DFT results

Calculations on Ag4Al3InSe8 in C2 with PET-OMat-S (machine-learned potential) yield a V/N of 26.2 Å3/atom. With SevenNet-l3i5 (machine-learned potential), we obtain for VRuNi2Si5 in Imm2, orthorhombic a V/N of 14.1 Å3/atom.